Computed values

Task: estimate the RPBE result for ordered Ba0.5Sr0.5Hf0.5Ti0.5O3 (space group No. 216) (-1.6% isotropic strain within the (001) plane).
Answer: calculated band-gap energy 2.5 eV

Task: estimate the GGA-PBEsol result for zinc-blende gallium nitride (space group No. 216) (at a pressure of 4.5 GPa).
Answer: calculated band-gap energy 1.7 eV
When GaN (β, F-43m) at ambient pressure is measured, the band gap is 3.23 eV (300 K, direct).

Task: estimate the GGA-PBEsol result for MnFeB8 (space group No. 10) (-3% [001] uniaxial strain).
Answer: calculated band-gap energy 0.0 eV

Q: What does GGA-PBEsol give for In2GaTe3 (space group No. 71)?
A: The calculated band-gap energy is 0.0 eV.

Task: estimate the rev-vdW-DF2 result for MoSeTe (space group No. 187).
Answer: calculated band-gap energy 0.6 eV

Q: What does r²SCAN give for LaLuTaNbO8 (space group No. 3)?
A: The calculated band-gap energy is 4.0 eV.

Q: What does GGA-PBE give for In2AgSn (space group P-3m1)?
A: The calculated band-gap energy is 0.0 eV.

Q: What does r²SCAN give for ordered Cd0.5Zn0.5O (space group No. 65)?
A: The calculated band-gap energy is 0.4 eV.